According to r²SCAN+rVV10, (Zn, Hf)-codoped Al0.75Sc0.25N in the rocksalt structure (8.33% and 8.33% of cation sites, respectively) (fully relaxed, single Al28Sc12Hf4Zn4N48 SQS) (remark: this method missed its lab check) has an energy referenced to the wurtzite polymorph of 100.8 meV per formula unit. According to GGA-PBEsol, (Be, Hf)-codoped GaN in the rocksalt structure (8.33% and 8.33% of cation sites, respectively) (fully relaxed, single Ga40Be4Hf4N48 SQS) (remark: the same calculation in r2SCAN+rVV10 missed its lab check) has an energy referenced to the wurtzite polymorph of 672.6 meV per formula unit.